compound; space group; case; functional; remark; result
BaSr₃O₄; Pm-3m; (210) face, top layer SrO (out of BaSrO₂), then Sr₂O₂, from the bulk band edges; HSE; -; electron affinity χ 0.24 eV
ZnBr2; I41/acd; neutral Br vacancy, site 16d at 0 0.25 0.0, Br-rich; r²SCAN+rVV10; -; formation enthalpy 3.27 eV
Ru₂HfSi; Fm-3m; (110) face, top layer Ru₂HfSi, then Ru₂HfSi, from the bulk band edges; HSE; -; ionization energy 3.79 eV
KHfS₂F; P2₁/m; -; r²SCAN with HSE06 band edges; -; "p-type Fermi-level pinning energy relative to the valence band maximum 0.54 eV; n-type pinning energy below the conduction band minimum -0.55 eV"
Ca₂V₂O₇ (calcium pyrovanadate); C2/m; oxygen vacancy (Vac_O), site 2c at 0 0 0.5; HSE; further charges may be stable; "double donor level (2+/+) above Ev 3.65 eV; double donor level (2+/+) below Ec 1.12 eV; donor level (+/0) above Ev 4.24 eV; donor level (+/0) below Ec 0.53 eV"
3R-silver nickelate; R-3m; (10-11) face, top layer a half layer of Ni, then O; r²SCAN; -; direction-averaged surface stress (tensile positive) -0.1 N/m
Ba₇CaIr₂O₁₂; R32; (01-12) face, top layer BaCa (out of Ba₃Ca), then O and O, from the bulk band edges; r²SCAN; The ionisation energy lies outside the usual range, so it may be wrong; electron affinity χ 2.18 eV
TmNiGa; Pnma; (101) surface, ending in TmNi over Tm; r²SCAN; -; "outward displacement of the outermost Ni atoms relative to the slab centre -0.70 Å; outward displacement of the outermost Tm atoms relative to the slab centre -0.17 Å"